DFT results

| crystal | symmetry | system | method | bulk modulus [GPa] |
|---|---|---|---|---|
| Ge3Si3C8 | R3m | - | MACE-MPA-0 (machine-learned potential) | 199 |
| Y4PdAu2Zn | R-3m | on the lattice of Y4PdCu2Zn | r2SCAN meta-GGA | 109 |